First-principles data

* hexagonal ZrPdIn (space group P6_3/mmc): r2SCAN (remark: metallic, and in good metals electrons carry most of the heat) bulk over shear modulus 2.78, longitudinal sound speed 4.53 km/s, transverse sound speed 2.23 km/s, mean sound speed 2.51 km/s, Debye temperature 280 K, minimum lattice thermal conductivity 0.70 W/(m K)
* cubic Mg4Co7P6 (space group Im-3m): r2SCAN (remark: metallic, and in good metals electrons carry most of the heat) bulk over shear modulus 1.42, longitudinal sound speed 7.49 km/s, transverse sound speed 4.52 km/s, mean sound speed 4.99 km/s, Debye temperature 649 K, minimum lattice thermal conductivity 1.8 W/(m K)